TaGe2 in P6_222, dilute limit of Sc doping
functional: DFT (r2SCAN)
ΔH_sol(Sc on Ta site): -1.53 eV
solution energy of Sc on the Ta site at saturation: 0.55 eV
relaxation volume of Sc on the Ta site: 4.2 Å3
solute–vacancy binding energy of Sc substituting for Ta: -0.03 eV